Calculated properties

According to LDA, GeSb4Se4 [P-3m1] has a formation energy from the elements of -0.17 eV/atom. At the revPBE level, NbWV2O8 [P2/m] (remark: doubtful: it includes the strain energy of another functional's geometry) shows a formation energy from the elements of -2.25 eV/atom. According to PBE, Hf3Ge2 [P4/mbm] has a formation energy from the elements of -0.69 eV/atom. At the LAK level, CrB-type YSi [Cmcm] (remark: doubtful: it includes the strain energy of another functional's geometry) shows a formation energy from the elements of -0.82 eV/atom. Experiment gives YSi (Cmcm) a formation enthalpy of -135 kJ/mol, or -0.698 eV/atom (298 K).